Relaxed structures from a DFT study of a Si vacancy near the interface of HfO2/SiO2 on Si0.75Ge0.25(001) strained to Si

They can include metastable forms and reference structures, such as a clean host or a free molecule. Learned potentials proposed many of the starting structures, and made any amorphous part.

A periodic cell (Ge22H4Hf33O130Si99, charge -3, net moment 1 μB), relaxed in r2SCAN:
288
Lattice="10.8885 0 0 0 10.8885 0 1.0626 -0.3853 38.1647" pbc="T T T"
O 2.873 2.679 0.057
O 8.614 7.919 0.066
Si 9.914 8.935 0.086
Si 4.011 3.846 0.252
Si 3.985 9.456 0.299
Si 1.609 1.683 0.362
Si 7.346 6.941 0.412
Si 7.589 1.67 0.544
Si 9.128 3.545 0.564
O 1.701 6.357 0.771
Ge 5.612 8.173 1.517
Si 5.7 2.72 1.636
Si 2.857 5.5 1.6
Si 8.731 10.727 1.592
Ge 2.744 -0.007 1.696
Ge 0.08 2.712 1.782
Ge 8.38 5.395 1.855
Si 9.992 6.965 2.843
Si 4.291 1.347 2.947
Si 1.311 9.326 2.903
Ge 7.073 9.555 2.925
Si 4.267 6.819 2.99
Si 6.914 4.064 3.128
Ge 1.533 4.155 3.067
Si 9.789 1.218 3.179
Si 5.643 0.001 4.335
Ge 8.428 8.066 4.318
Si 2.871 8.223 4.311
Ge 2.935 2.687 4.392
Si 8.351 2.675 4.41
Si 0.142 5.538 4.397
Si 5.587 5.462 4.436
Si 0.301 10.774 4.465
Si 6.985 1.329 5.737
Si 1.578 6.82 5.713
Si 4.29 9.502 5.729
Si 9.719 9.492 5.747
Si 1.568 1.323 5.817
Si 4.25 4.096 5.774
Si 9.742 4.079 5.757
Si 7.004 6.804 5.78
Si 2.978 0.004 7.145
Ge 8.358 -0.031 7.134
Ge 5.615 2.695 7.119
Si 8.383 5.441 7.132
Ge 11.067 8.116 7.129
Si 0.204 2.713 7.155
Ge 2.895 5.465 7.155
Si 5.65 8.166 7.152
Si 9.737 1.342 8.52
Si 1.537 4.083 8.546
Ge 6.999 4.091 8.528
Si 4.312 6.796 8.538
Ge 1.567 9.529 8.518
Si 4.294 1.344 8.567
Si 9.715 6.769 8.565
Si 7.004 9.503 8.556
Si 5.688 0.001 9.927
Si 11.042 -0.032 9.898
Ge 8.358 2.672 9.943
Si 2.946 2.764 9.892
Si 5.63 5.441 9.934
Si 11.084 5.427 9.941
Si 8.365 8.153 9.932
Ge 2.953 8.147 9.951
Si 1.554 1.363 11.127
Si 9.7 4.085 11.283
Si 1.553 6.782 11.326
Si 6.986 6.799 11.281
Si 4.364 9.536 11.284
Si 9.702 9.511 11.345
Si 7.001 1.315 11.394
Si 4.308 4.087 11.352
Ge 2.952 0.076 12.517
Ge 11.06 2.629 12.544
Ge 8.33 5.444 12.696
Si 2.974 5.507 12.702
Ge 5.679 8.162 12.745
Si 11.096 8.154 12.692
Si 8.342 -0.054 12.793
Si 5.659 2.704 12.763
Ge 1.568 4.04 13.889
Si 1.642 9.566 13.899
Si 4.288 1.303 14.081
Si 9.772 1.287 14.07
Si 9.744 6.814 14.083
Si 6.98 4.073 14.173
Si 4.234 6.885 14.194
Ge 7.041 9.491 14.347
Si 2.646 2.475 15.242
Si 10.92 5.177 15.235
Si 0.548 0.151 15.323
Si 8.713 2.935 15.325
Si 3.261 8.748 15.374
Si 5.062 10.389 15.403
Si 5.837 5.733 15.461
Si 8.258 7.798 15.629
O 1.57 1.355 15.761
O 9.82 4.067 15.812
O 7.063 6.723 15.91
H 0.801 5.783 16.344
O 3.077 3.268 16.596
O 8.19 2.159 16.672
O 11.201 10.238 16.747
H 5.3 -0.068 16.813
O 5.113 5.398 16.891
O 2.491 8.648 16.86
O 8.917 8.034 17.126
Si 1.288 9.353 17.72
O 6.504 3.551 18.036
Si 2.613 3.334 18.143
Si 7.871 2.69 18.166
O 10.058 5.868 18.169
O 1.088 3.933 18.263
Si 5.329 4.633 18.29
Si 9.803 7.458 18.367
O 11.231 8.22 18.393
O 9.245 3.426 18.669
O 2.71 1.857 18.764
O 3.848 4.179 18.808
Si 10.52 4.451 18.833
O 1.962 10.24 18.895
O 7.42 1.481 19.117
O 5.959 5.547 19.47
Si 2.104 0.734 19.75
O 9.008 7.687 19.789
O 0.611 1.278 20.11
O 6.698 10.019 20.109
Si 7.569 0.492 20.378
O 10.737 4.711 20.4
O 9.177 0.233 20.485
Si 6.405 5.165 20.988
O 2.963 0.565 21.091
Si 10.379 1.013 21.218
O 7.848 4.511 21.256
Si 9.223 7.958 21.381
Hf 6.021 8.774 21.472
O 5.299 4.141 21.62
O 6.403 6.643 21.679
O 10.418 8.905 21.689
O 7.177 1.128 21.795
O 3.282 5.728 21.872
O 10.004 2.396 22.048
Hf 9.745 4.439 22.028
O 4.158 8.206 22.041
O 7.891 8.556 22.205
O 2.858 3.132 22.335
O 9.341 6.56 22.253
O 1.561 7.66 22.323
Si 3.911 4.333 22.4
O 10.929 0.229 22.523
Si 3.027 7.163 22.549
O 5.448 10.23 22.722
Hf 3.172 1.087 23.038
O 11.305 4.772 23.337
Hf 0.697 9.215 23.278
O 2.57 9.933 23.442
Hf 7.597 6.631 23.509
O 5.042 1.962 23.621
Hf 6.638 0.816 23.684
O 1.497 1.791 23.863
O 6.469 5.018 24.004
Hf 10.402 1.517 24.148
O 3.882 4.549 24.064
O 8.858 4.866 24.128
O 8.399 2.003 24.163
O 3.359 7.191 24.221
O 5.887 7.617 24.193
Hf 4.432 9.194 24.261
Hf 1.87 3.741 24.404
O 11.463 7.813 24.812
Hf 10.454 6.009 24.908
O 10.61 10.577 24.916
O 8.733 7.464 24.953
O 3.701 0.371 25.127
O 6.178 10.148 25.059
Hf 7.477 3.602 25.182
Hf 5.039 5.943 25.172
O 10.972 3.06 25.462
O 6.559 1.682 25.685
Hf 4.471 2.282 25.699
O 1.389 5.485 25.657
O 5.583 4.048 26.136
O 2.652 3.027 26.199
Hf 2.155 7.329 26.186
O 3.693 8.811 26.168
O 6.682 6.319 26.496
O 3.767 6.054 26.709
O 8.541 9.809 26.688
O 9.789 6.022 26.783
Hf 6.732 -0.186 26.913
Hf 8.277 7.632 26.937
O 1.403 0.782 27.005
O 1.253 9.13 27.017
Hf 10.475 10.412 26.962
Hf 3.006 10.538 27.016
O 7.978 3.792 27.066
O 9.877 1.45 27.212
Hf 0.912 2.729 27.375
O 4.659 0.914 27.458
O 6.446 8.851 27.701
Hf 6.479 4.952 28.057
O 1.951 6.95 28.25
O 9.954 8.003 28.159
O 7.216 1.173 28.355
O 10.34 3.934 28.378
Hf 8.832 2.514 28.526
O 2.16 3.885 28.556
O 4.852 3.759 28.672
Hf 3.368 5.51 28.721
O 8.007 6.21 28.709
Hf 9.932 5.878 28.901
O 5.222 6.436 29.031
O 2.742 9.781 28.981
O 10.599 10.362 29.047
Hf 0.827 8.545 29.12
Hf 5.538 1.932 29.328
O 0.913 1.904 29.515
Hf 5.738 8.383 29.528
O 7.266 3.508 29.558
O 5.37 10.538 29.809
O 3.686 1.557 30.041
O 11.053 6.963 30.248
O 9.252 1.909 30.42
Hf 2.333 3.028 30.406
O 7.359 8.274 30.497
O 2.903 5.155 30.621
Hf 3.555 10.41 30.646
Hf 10.883 0.525 30.741
O 9.533 4.679 30.919
O 4.342 8.506 30.996
O 0.929 9.382 31.032
O 5.817 2.53 31.384
Hf 7.906 3.256 31.545
O 1.927 0.896 31.754
O 1.043 3.679 31.872
Si 10.564 4.505 32.142
Si 7.714 8.403 32.068
O 7.044 4.936 32.226
O 3.485 3.402 32.28
O 9.159 7.788 32.276
Hf 11.164 7.87 32.271
O 9.864 0.156 32.423
O 2.37 7.219 32.434
O 7.486 9.942 32.485
Si 4.825 2.612 32.684
Hf 2.517 5.201 32.744
O 7.763 1.712 32.768
O 11.241 5.812 32.799
O 3.184 9.867 32.804
O 6.491 7.594 32.873
O 4.249 1.126 33.035
Si 8.396 0.268 33.084
Si 2.73 0.497 33.139
O 4.702 5.973 33.102
Hf 4.052 7.993 33.062
O 9.733 3.585 33.229
Si 6.351 5.948 33.243
O 5.439 3.316 34.019
O 11.017 8.882 33.964
O 1.903 0.787 34.457
O 8.255 0.09 34.703
O 2.584 5.319 34.723
O 7.133 5.834 34.663
Si 9.967 3.447 34.898
O 3.381 7.814 34.903
O 11.507 2.903 35.214
O 9.143 7.51 35.299
O 8.779 2.515 35.432
O 9.615 4.938 35.392
O 11.682 6.95 35.449
Si 10.643 8.188 35.37
O 3.47 2.537 35.467
Si 1.942 1.947 35.608
Si 5.099 2.796 35.552
Si 8.454 6.073 35.604
Si 2.394 6.687 35.63
Si 7.805 1.242 35.749
O 6.193 1.575 35.688
O 10.854 9.137 36.673
O 5.398 3.799 36.796
O 1.86 1.239 37.052
O 7.903 5.982 37.116
O 8.146 0.747 37.227
H 5.693 9.699 37.275
H 10.65 3.568 37.379
O 3.83 8.121 37.901
Si 2.454 7.245 37.95

A periodic cell (Ge22H4Hf33O130Si99, charge -3, net moment 1 μB), relaxed in r2SCAN:
288
Lattice="10.8885 0 0 0 10.8885 0 1.0626 -0.3853 38.1647" pbc="T T T"
O 2.875 2.722 0.046
O 8.564 8.106 0.133
Si 9.549 9.416 0.087
Si 4.025 3.874 0.245
Si 1.639 1.685 0.33
Si 4.241 9.459 0.291
Si 7.383 7.016 0.447
Si 2.09 7.352 0.413
Si 7.505 1.834 0.527
Si 9.168 3.585 0.536
Si 5.669 2.788 1.635
Si 3.035 5.536 1.619
Ge 5.713 8.193 1.646
Ge 2.78 10.817 1.568
Si 8.504 0.061 1.667
Ge 0.112 2.719 1.759
Ge 8.461 5.445 1.826
Si 1.314 9.039 2.556
Si 4.277 1.319 2.897
Si 10.059 6.961 2.908
Ge 1.562 4.21 3.008
Ge 7.094 9.583 3.041
Si 6.986 4.089 3.111
Si 4.397 6.772 3.07
Si 9.837 1.237 3.178
Si 2.869 8.153 4.225
Ge 2.933 2.685 4.336
Si 0.356 10.644 4.295
Si 5.612 0.015 4.359
Si 8.391 2.67 4.409
Si 0.173 5.503 4.431
Ge 8.487 8.078 4.357
Si 5.686 5.431 4.494
Si 1.557 1.261 5.713
Si 6.999 1.333 5.728
Si 1.61 6.803 5.71
Si 4.248 9.486 5.685
Si 9.795 9.5 5.733
Si 4.277 4.06 5.751
Si 9.764 4.054 5.774
Si 7.06 6.802 5.808
Si 2.968 -0.001 7.107
Ge 8.389 -0.039 7.103
Si 0.234 2.658 7.116
Ge 5.636 2.683 7.12
Ge 2.93 5.44 7.137
Ge 0.22 8.108 7.127
Si 5.645 8.162 7.119
Si 8.428 5.436 7.153
Si 4.301 1.323 8.542
Si 9.758 1.326 8.505
Si 1.558 4.051 8.512
Ge 7.018 4.085 8.525
Si 4.334 6.782 8.524
Ge 1.592 9.527 8.515
Si 7.017 9.496 8.521
Si 9.754 6.766 8.569
Si 5.703 -0.012 9.904
Si 11.055 -0.045 9.892
Si 2.963 2.748 9.873
Ge 8.38 2.66 9.929
Si 5.649 5.434 9.928
Si 11.119 5.405 9.924
Ge 2.978 8.137 9.938
Si 8.377 8.147 9.912
Si 1.57 1.352 11.117
Si 4.322 4.075 11.336
Si 9.722 4.075 11.267
Si 1.576 6.768 11.31
Si 7.005 6.793 11.27
Si 4.387 9.525 11.272
Si 9.711 9.501 11.333
Si 7.015 1.304 11.374
Ge 2.97 0.065 12.504
Ge 11.076 2.619 12.534
Si 5.675 2.694 12.747
Ge 8.351 5.436 12.68
Si 2.992 5.497 12.691
Si 11.111 8.14 12.673
Ge 5.697 8.152 12.736
Si 8.354 -0.062 12.781
Ge 1.582 4.034 13.879
Si 1.655 9.556 13.883
Si 4.302 1.296 14.07
Si 9.783 1.279 14.059
Si 9.76 6.806 14.072
Si 6.996 4.066 14.155
Si 4.248 6.877 14.184
Ge 7.054 9.484 14.338
Si 2.657 2.467 15.231
Si 10.933 5.168 15.226
Si 0.559 0.14 15.306
Si 8.724 2.929 15.315
Si 5.852 5.725 15.448
Si 3.272 8.741 15.363
Si 5.073 10.381 15.392
Si 8.271 7.791 15.617
O 1.582 1.343 15.746
O 9.832 4.058 15.803
O 7.078 6.713 15.899
H 0.811 5.773 16.337
O 3.079 3.256 16.59
O 8.193 2.158 16.662
O 11.211 10.229 16.732
H 5.31 -0.077 16.802
O 5.126 5.387 16.877
O 2.502 8.645 16.852
O 8.926 8.03 17.116
Si 1.296 9.348 17.709
O 6.5 3.537 18.038
Si 2.613 3.33 18.136
Si 7.872 2.683 18.158
O 10.062 5.866 18.164
O 1.088 3.928 18.257
Si 5.331 4.627 18.28
Si 9.809 7.457 18.359
O 11.239 8.216 18.385
O 9.243 3.424 18.662
O 2.708 1.857 18.767
O 3.847 4.181 18.796
Si 10.52 4.447 18.826
O 1.964 10.238 18.887
O 7.429 1.472 19.109
O 5.958 5.542 19.461
Si 2.098 0.731 19.745
O 9.013 7.687 19.782
O 0.601 1.269 20.103
O 6.687 10.02 20.11
Si 7.561 0.491 20.378
O 10.733 4.704 20.395
O 9.167 0.225 20.496
Si 6.396 5.163 20.981
O 2.952 0.564 21.091
Si 10.373 1.009 21.216
O 7.839 4.511 21.255
Si 9.219 7.957 21.375
Hf 6.011 8.774 21.47
O 5.289 4.142 21.616
O 6.392 6.641 21.673
O 10.409 8.907 21.691
O 7.162 1.131 21.792
O 3.27 5.729 21.869
O 9.997 2.393 22.044
Hf 9.737 4.438 22.021
O 4.146 8.208 22.033
O 9.335 6.559 22.247
O 7.883 8.552 22.197
O 2.848 3.133 22.333
O 1.551 7.661 22.322
Si 3.901 4.334 22.396
O 10.928 0.231 22.523
Si 3.018 7.165 22.545
O 5.443 10.229 22.724
Hf 3.161 1.088 23.038
O 11.293 4.771 23.335
Hf 0.689 9.217 23.277
O 2.563 9.934 23.443
Hf 7.589 6.63 23.501
O 5.03 1.962 23.622
Hf 6.627 0.818 23.684
O 1.488 1.795 23.865
O 6.459 5.02 24.003
Hf 10.392 1.52 24.144
O 3.872 4.551 24.06
O 8.847 4.867 24.124
O 8.388 2.005 24.162
O 3.349 7.195 24.217
O 5.878 7.619 24.185
Hf 4.423 9.196 24.262
Hf 1.86 3.745 24.402
O 11.45 7.817 24.812
Hf 10.44 6.011 24.905
O 8.717 7.466 24.949
O 10.598 10.583 24.918
O 3.687 0.374 25.132
O 6.163 10.152 25.066
Hf 7.466 3.604 25.182
Hf 5.029 5.948 25.167
O 10.958 3.06 25.46
O 6.548 1.686 25.687
Hf 4.459 2.284 25.7
O 1.375 5.488 25.652
O 5.571 4.053 26.135
O 2.639 3.03 26.197
Hf 2.142 7.334 26.181
O 3.682 8.813 26.168
O 6.665 6.328 26.496
O 3.752 6.058 26.7
O 8.527 9.816 26.685
O 9.774 6.025 26.778
Hf 6.717 -0.183 26.921
Hf 8.261 7.639 26.936
O 1.393 0.785 27.014
O 1.244 9.137 27.017
Hf 10.46 10.415 26.964
Hf 2.996 10.539 27.019
O 7.964 3.797 27.068
O 9.864 1.453 27.222
Hf 0.896 2.731 27.37
O 4.648 0.917 27.463
O 6.437 8.859 27.723
Hf 6.465 4.958 28.055
O 9.944 8.014 28.148
O 1.929 6.946 28.241
O 7.201 1.179 28.364
O 10.328 3.94 28.38
Hf 8.817 2.522 28.533
O 2.147 3.88 28.552
O 4.837 3.761 28.669
Hf 3.353 5.509 28.704
O 7.994 6.22 28.703
Hf 9.918 5.888 28.894
O 5.2 6.441 29.029
O 2.748 9.765 28.985
Hf 0.821 8.552 29.116
O 10.587 10.365 29.051
Hf 5.518 1.932 29.333
O 0.896 1.908 29.52
Hf 5.71 8.385 29.548
O 7.251 3.521 29.56
O 5.347 10.54 29.823
O 3.666 1.556 30.048
O 11.033 6.98 30.246
O 9.24 1.923 30.427
Hf 2.315 3.031 30.4
O 7.323 8.259 30.526
O 2.884 5.172 30.604
Hf 10.864 0.532 30.743
Hf 3.535 10.4 30.666
O 9.501 4.704 30.91
O 4.341 8.515 31.048
O 0.939 9.397 31.027
O 5.795 2.552 31.385
Hf 7.88 3.281 31.549
O 1.909 0.901 31.763
O 1.016 3.718 31.851
Si 10.534 4.538 32.132
Si 7.679 8.421 32.093
O 3.459 3.419 32.276
O 7.024 4.956 32.253
O 9.14 7.843 32.297
Hf 11.138 7.897 32.266
O 9.836 0.138 32.419
O 2.353 7.244 32.448
O 7.439 9.964 32.494
Si 4.802 2.634 32.682
Hf 2.479 5.221 32.708
O 7.752 1.73 32.761
O 11.2 5.849 32.79
O 6.475 7.607 32.92
O 3.167 9.877 32.852
O 4.232 1.145 33.033
Si 8.369 0.281 33.082
Si 2.714 0.515 33.149
O 4.68 5.984 33.149
Hf 4.012 8 33.136
O 9.712 3.617 33.223
Si 6.333 5.961 33.283
O 5.421 3.341 34.013
O 11.075 8.845 33.99
O 1.889 0.819 34.461
O 8.241 0.118 34.703
O 2.404 5.327 34.672
O 7.133 5.845 34.698
Si 9.951 3.476 34.892
O 3.356 7.736 34.985
O 11.483 2.92 35.203
O 9.157 7.529 35.289
O 8.747 2.558 35.413
O 9.626 4.97 35.398
Si 10.62 8.27 35.424
O 3.454 2.584 35.46
Si 1.928 1.987 35.602
Si 5.086 2.825 35.55
Si 8.464 6.103 35.622
Si 7.785 1.278 35.738
O 6.169 1.592 35.672
Si 2.352 6.617 35.669
O 11.713 7.139 35.776
O 10.596 9.383 36.617
O 5.413 3.824 36.789
O 1.856 1.272 37.04
O 7.951 6.048 37.15
O 8.132 0.814 37.225
O 2.65 6.188 37.199
H 6.022 9.68 37.299
H 10.688 3.596 37.351
O 4.327 7.887 37.869

A periodic cell (Ge22H4Hf33O130Si99, charge -3, net moment 1 μB), relaxed in r2SCAN:
288
Lattice="10.8885 0 0 0 10.8885 0 1.0626 -0.3853 38.1647" pbc="T T T"
O 2.81 2.816 0.099
O 8.58 7.962 0.115
Si 3.927 4.004 0.244
Si 9.939 8.894 0.163
Si 1.484 7.507 0.321
Si 3.956 9.461 0.298
Si 1.596 1.752 0.379
Si 7.324 6.962 0.428
Si 7.557 1.726 0.544
Si 9.113 3.583 0.555
Ge 5.594 8.202 1.529
Si 5.661 2.814 1.621
Si 2.778 5.732 1.593
Si 8.702 10.785 1.615
Ge 2.769 0.063 1.676
Ge 0.056 2.763 1.795
Ge 8.367 5.419 1.864
Si 4.287 1.415 2.942
Si 9.985 6.971 2.853
Si 1.369 9.344 2.876
Ge 7.056 9.591 2.928
Ge 1.511 4.262 3.025
Si 4.279 6.857 3.036
Si 6.91 4.093 3.144
Si 9.783 1.26 3.195
Si 5.636 0.05 4.335
Ge 8.424 8.103 4.314
Si 2.896 8.27 4.341
Si 8.35 2.709 4.431
Ge 2.916 2.764 4.362
Si 0.128 5.573 4.425
Si 0.31 10.788 4.437
Si 5.6 5.495 4.463
Si 6.98 1.363 5.747
Si 1.578 6.862 5.722
Si 9.726 9.522 5.739
Si 4.297 9.557 5.75
Si 1.569 1.363 5.79
Si 4.244 4.131 5.778
Si 9.737 4.11 5.778
Si 7.012 6.84 5.794
Ge 8.36 -0.003 7.132
Si 2.973 0.056 7.147
Ge 5.606 2.727 7.125
Ge 11.066 8.152 7.138
Si 0.204 2.735 7.155
Ge 2.892 5.5 7.161
Si 8.385 5.478 7.151
Si 5.654 8.204 7.16
Si 9.736 1.37 8.523
Si 1.538 4.109 8.546
Ge 6.993 4.123 8.534
Si 4.312 6.83 8.543
Ge 1.567 9.571 8.52
Si 4.292 1.378 8.579
Si 9.719 6.803 8.578
Si 7.011 9.534 8.562
Si 5.689 0.03 9.931
Si 11.039 -0.001 9.906
Ge 8.355 2.7 9.945
Si 2.945 2.796 9.9
Si 5.627 5.472 9.941
Si 11.086 5.452 9.944
Si 8.366 8.182 9.942
Ge 2.952 8.181 9.952
Si 1.553 1.392 11.133
Si 9.699 4.111 11.285
Si 1.555 6.809 11.328
Si 6.986 6.827 11.287
Si 4.366 9.563 11.289
Si 7.001 1.343 11.398
Si 4.307 4.116 11.359
Si 9.701 9.54 11.354
Ge 2.951 0.102 12.519
Ge 11.058 2.656 12.549
Si 2.972 5.534 12.708
Ge 8.329 5.469 12.698
Si 11.095 8.177 12.694
Si 8.339 -0.028 12.8
Si 5.658 2.729 12.767
Ge 5.678 8.187 12.752
Ge 1.567 4.064 13.897
Si 1.644 9.588 13.899
Si 4.287 1.325 14.085
Si 9.773 1.31 14.075
Si 9.743 6.837 14.086
Si 6.982 4.095 14.173
Si 4.236 6.905 14.199
Ge 7.04 9.514 14.355
Si 2.644 2.494 15.245
Si 10.917 5.199 15.242
Si 0.547 0.168 15.325
Si 8.712 2.956 15.328
Si 3.261 8.766 15.374
Si 5.059 10.412 15.409
Si 5.838 5.749 15.464
Si 8.256 7.818 15.634
O 1.568 1.372 15.764
O 9.816 4.089 15.818
O 7.06 6.743 15.913
H 0.797 5.806 16.35
O 3.077 3.279 16.603
O 8.182 2.175 16.669
O 11.2 10.251 16.747
H 5.293 -0.043 16.818
O 5.121 5.399 16.894
O 2.486 8.656 16.857
O 8.916 8.045 17.131
Si 1.285 9.363 17.718
Si 2.607 3.344 18.148
O 6.484 3.532 18.053
Si 7.864 2.688 18.169
O 10.057 5.876 18.174
O 1.079 3.935 18.258
Si 5.324 4.633 18.294
Si 9.802 7.466 18.37
O 11.228 8.232 18.395
O 9.233 3.435 18.668
O 2.709 1.869 18.775
O 3.838 4.197 18.812
Si 10.514 4.455 18.833
O 1.967 10.247 18.89
O 7.435 1.467 19.114
O 5.964 5.545 19.47
Si 2.106 0.737 19.751
O 9.005 7.688 19.793
O 0.61 1.272 20.113
O 6.699 10.008 20.11
Si 7.571 0.48 20.379
O 10.736 4.704 20.401
O 9.178 0.216 20.492
Si 6.408 5.154 20.987
O 2.966 0.558 21.091
Si 10.381 0.999 21.221
O 7.85 4.498 21.254
Si 9.223 7.948 21.385
Hf 6.024 8.762 21.472
O 5.3 4.129 21.613
O 6.408 6.631 21.681
O 10.42 8.892 21.694
O 7.174 1.117 21.795
O 3.28 5.715 21.863
Hf 9.745 4.423 22.028
O 4.161 8.191 22.033
O 10.005 2.381 22.051
O 7.892 8.545 22.211
O 2.861 3.116 22.333
O 9.342 6.547 22.252
O 1.564 7.648 22.319
Si 3.911 4.321 22.392
O 10.933 0.214 22.525
Si 3.03 7.149 22.543
O 5.449 10.215 22.725
Hf 3.179 1.069 23.04
O 11.308 4.755 23.335
Hf 0.701 9.2 23.28
O 2.575 9.918 23.441
Hf 7.602 6.616 23.51
O 5.048 1.944 23.629
Hf 6.643 0.796 23.688
O 1.502 1.773 23.862
O 6.475 4.999 23.998
O 3.884 4.54 24.055
O 8.862 4.847 24.126
Hf 10.406 1.496 24.15
O 8.403 1.982 24.164
O 3.362 7.178 24.215
O 5.891 7.6 24.193
Hf 4.435 9.177 24.264
Hf 1.877 3.724 24.397
O 11.466 7.795 24.812
Hf 10.457 5.988 24.909
O 10.616 10.557 24.919
O 8.738 7.444 24.956
O 3.706 0.345 25.134
O 6.184 10.125 25.062
Hf 7.48 3.58 25.181
Hf 5.046 5.924 25.162
O 10.974 3.041 25.457
O 6.566 1.658 25.69
Hf 4.478 2.253 25.706
O 1.393 5.465 25.652
O 5.586 4.026 26.129
O 2.655 3.004 26.189
Hf 2.156 7.311 26.179
O 3.698 8.788 26.171
O 6.689 6.292 26.493
O 3.769 6.034 26.691
O 8.547 9.784 26.69
O 9.793 5.995 26.782
Hf 6.736 -0.217 26.919
Hf 8.281 7.607 26.942
O 1.412 0.755 27.008
O 1.261 9.107 27.022
Hf 10.48 10.384 26.968
Hf 3.014 10.509 27.029
O 7.983 3.763 27.066
O 9.884 1.423 27.214
Hf 0.911 2.7 27.362
O 4.67 0.881 27.463
O 6.454 8.823 27.716
Hf 6.487 4.923 28.054
O 1.95 6.917 28.24
O 9.961 7.979 28.157
O 7.225 1.142 28.362
O 10.347 3.906 28.378
Hf 8.839 2.488 28.531
O 2.166 3.846 28.537
O 4.859 3.72 28.661
Hf 3.374 5.476 28.683
O 8.012 6.185 28.707
Hf 9.939 5.853 28.901
O 5.222 6.405 29.021
O 2.757 9.739 28.994
Hf 0.835 8.517 29.125
O 10.605 10.333 29.055
Hf 5.545 1.896 29.332
O 0.917 1.865 29.515
Hf 5.739 8.349 29.545
O 7.271 3.483 29.556
O 5.373 10.499 29.82
O 3.691 1.511 30.038
O 11.057 6.942 30.25
O 9.259 1.885 30.425
Hf 2.343 2.986 30.378
O 7.362 8.24 30.513
O 2.914 5.133 30.58
Hf 3.562 10.365 30.669
Hf 10.887 0.497 30.752
O 9.527 4.661 30.904
O 4.36 8.475 31.033
O 0.942 9.359 31.039
O 5.823 2.505 31.384
Hf 7.907 3.24 31.544
O 1.936 0.853 31.768
O 1.042 3.667 31.827
Si 10.564 4.488 32.123
Si 7.715 8.398 32.082
O 3.488 3.37 32.239
O 7.067 4.925 32.233
O 9.169 7.804 32.3
Hf 11.169 7.862 32.289
O 9.865 0.131 32.438
O 2.376 7.207 32.448
O 7.479 9.94 32.484
Si 4.823 2.594 32.679
Hf 2.509 5.174 32.656
O 7.772 1.705 32.774
O 11.242 5.797 32.771
O 6.504 7.587 32.898
O 3.197 9.835 32.861
O 4.253 1.107 33.039
Si 8.393 0.258 33.094
O 4.723 5.951 33.079
Hf 4.05 7.954 33.119
Si 2.736 0.472 33.16
O 9.747 3.572 33.22
Si 6.369 5.937 33.248
O 5.426 3.315 34.01
O 11.078 8.844 34.002
O 1.908 0.778 34.472
O 2.565 5.157 34.618
O 8.23 0.089 34.713
O 7.159 5.833 34.668
Si 9.975 3.438 34.892
O 3.418 7.621 34.963
O 11.505 2.888 35.216
O 9.205 7.493 35.332
O 8.782 2.511 35.424
O 9.626 4.927 35.39
Si 10.723 8.134 35.409
O 3.475 2.521 35.475
O 11.739 6.886 35.461
Si 1.944 1.949 35.615
Si 5.09 2.825 35.556
Si 8.477 6.07 35.615
Si 2.406 6.466 35.57
O 6.193 1.615 35.713
Si 7.797 1.254 35.754
O 10.969 9.051 36.729
O 5.359 3.861 36.781
O 1.859 1.263 37.069
O 7.918 5.987 37.125
O 2.57 6.12 37.135
O 8.14 0.761 37.234
H 5.638 9.634 37.225
H 10.648 3.609 37.378
O 3.768 8.121 37.992
